Simulation summary

Crystal, Symmetry, Case, Method, Remark, Result
GaN, -, "platinum substituting for gallium, net spin 1 μB at charge +2 and 2 μB at charge +1", HSE06 hybrid DFT, such values missed their lab check, emission linewidth at 0 K for electron capture by the +2 charge state 0.37 eV
monoclinic HfO2, "P2_1/c, no. 14", "vacant oxygen site, on the O site with 4 Hf neighbours at a mean 2.20 Å, net spin 1 μB at charge +1 and 0 μB at charge 0, in a metastable form at charge +1", HISS, such values missed their lab check, emission linewidth at 0 K for electron capture by the +1 charge state 0.49 eV
4H-SiC, "P6_3mc, no. 186", "palladium substituting for silicon, on the hexagonal site of Si, net spin 1 μB at charge +1 and 2 μB at charge 0", HISS, such values missed their lab check, emission linewidth at 0 K for electron capture by the +1 charge state 0.37 eV; photoluminescence linewidth at 0 K for recombination of a valence-band hole with the defect in charge state 0 0.35 eV
β-Si3N4, P63/m, "Cr on Si's site, net spin 3 μB at charge -1 and 4 μB at charge -2", DD-r2SCAN, such values missed their lab check, emission linewidth at 0 K for electron capture by the -1 charge state 0.57 eV; photoluminescence linewidth at 0 K for recombination of a valence-band hole with the defect in charge state -2 0.59 eV
monoclinic ZrO2, P21/c, "Ru on Zr's site, net spin 3 μB at charge +1 and 2 μB at charge 0", DD-r2SCAN, such values missed their lab check, emission linewidth at 0 K for electron capture by the +1 charge state 0.54 eV
diamond cubic Si, Fd-3m, "interstitial Zn, net spin 0 μB at charge +2 and 1 μB at charge +1", HSE06 hybrid DFT, such values missed their lab check, emission linewidth at 0 K for electron capture by the +2 charge state 0.04 eV; photoluminescence linewidth at 0 K for recombination of a valence-band hole with the defect in charge state +1 0.05 eV
β-Ga2O3, C2/m, "vacancy of O, on the O site with 4 Ga neighbours at a mean 2.01 Å, net spin 0 μB at charge +2 and 1 μB at charge +1, in a metastable form at charge +1", DD-r2SCAN, one charge is never the lowest (negative U); the host also self-traps holes; such values missed their lab check, photoluminescence linewidth at 0 K for recombination of a valence-band hole with the defect in charge state +1 0.55 eV
hexagonal La2O3, P-3m1, "vacancy of O, on the O site with 4 La neighbours at a mean 2.39 Å, net spin 1 μB at charge -1 and 2 μB at charge -2, in a metastable form at charge -1", r2SCAN meta-GGA, one charge is never the lowest (negative U); the spin is unsure; the host also self-traps holes; such values missed their lab check, photoluminescence linewidth at 0 K for recombination of a valence-band hole with the defect in charge state -2 0.42 eV
AlN, -, "mercury substituting for aluminum, net spin 2 μB at charge +1 and 1 μB at charge 0", DD-r2SCAN, such values missed their lab check, emission linewidth at 0 K for electron capture by the +1 charge state 0.43 eV; photoluminescence linewidth at 0 K for recombination of a valence-band hole with the defect in charge state 0 0.40 eV
diamond-cubic Ge, Fd-3m, "vacancy of Ge, net spin 0 μB at charge 0 and 1 μB at charge -1", HSE06 hybrid DFT, the spin is unsure; such values missed their lab check, photoluminescence linewidth at 0 K for recombination of a valence-band hole with the defect in charge state -1 0.04 eV
alpha-Al2O3, R-3c, "Rh on Al's site, net spin 1 μB at charge -1 and 2 μB at charge -2", DD-r2SCAN, such values missed their lab check, emission linewidth at 0 K for electron capture by the -1 charge state 0.81 eV; photoluminescence linewidth at 0 K for recombination of a valence-band hole with the defect in charge state -2 0.73 eV
ZnGaInO4, "P2/m, no. 10", "osmium substituting for gallium, with its cations ordered, net spin 1 μB at charge +2 and 0 μB at charge +1", HISS, the spin is unsure; such values missed their lab check, photoluminescence linewidth at 0 K for recombination of a valence-band hole with the defect in charge state +1 0.51 eV